Formula  Space group  Case  Functional  Result
TiSnS$_{2}$Se$_{2}$  No. 6  under 2 GPa pressure  r2SCAN meta-GGA  average DOS within approximately ±0.2 eV of the Fermi level 0.202 states/eV per atom
NiZn$_{2}$Si  No. 119  at the lattice parameters of NiCu$_{2}$Si  DFT (PBEsol)  average DOS within approximately ±0.2 eV of the Fermi level 0.440 states/eV per atom; Fermi velocity averaged over the Fermi surface 5.550 10⁵ m/s; maximum site-projected spin moment 0.000 μB
Zr2Nb2Zn  I4/mmm  -  HSEsol  average DOS within approximately ±0.2 eV of the Fermi level 0.975 states/eV per atom
Nb$_{3}$Ta$_{4}$Mo  No. 123  -  DFT (PBEsol)  average DOS within approximately ±0.2 eV of the Fermi level 1.219 states/eV per atom; Voigt–Reuss–Hill shear modulus 53.53 GPa; isotropic Young's modulus in the Voigt–Reuss–Hill (VRH) scheme 147.8 GPa; c$_{11}$ 301.0 GPa; c$_{12}$ 157.6 GPa; c$_{13}$ 159.8 GPa
Hf2CuH2  I4/mmm  on the lattice of Hf2PdH2  r2SCAN+SOC  average DOS within approximately ±0.2 eV of the Fermi level 0.617 states/eV per atom
Hf$_{2}$ZrS$_{4}$Te$_{2}$  No. 156  under 2 GPa pressure  HSE06+D3(BJ)  average DOS within approximately ±0.2 eV of the Fermi level 0.172 states/eV per atom
TiV$_{4}$W  No. 216  ε$_{biax}$ = -2% in the (001) plane  DFT (PBEsol)  average DOS within approximately ±0.2 eV of the Fermi level 1.394 states/eV per atom; strain energy per atom 9.031 meV/atom; average in-plane stress (tensile positive) -5.599 GPa
ZrV$_{2}$B$_{6}$  No. 191  at the lattice parameters of NbV$_{2}$B$_{6}$  DFT-LDA  average DOS within approximately ±0.2 eV of the Fermi level 0.354 states/eV per atom
YZrAs$_{2}$  No. 166  -  HSE06 hybrid DFT  average DOS within approximately ±0.2 eV of the Fermi level 0.364 states/eV per atom; Fermi velocity averaged over the Fermi surface 6.769 10⁵ m/s
SrCa$_{2}$Tl$_{2}$As$_{4}$  No. 12  -  DFT-LDA  average DOS within approximately ±0.2 eV of the Fermi level 0.081 states/eV per atom
HfZnAl$_{2}$  No. 123  -  optB88-vdW  average DOS within approximately ±0.2 eV of the Fermi level 0.259 states/eV per atom; Fermi velocity averaged over the Fermi surface 8.146 10⁵ m/s
Ag2CuGeS4  I-4  -  r2SCAN meta-GGA  average DOS within approximately ±0.2 eV of the Fermi level 0.732 states/eV per atom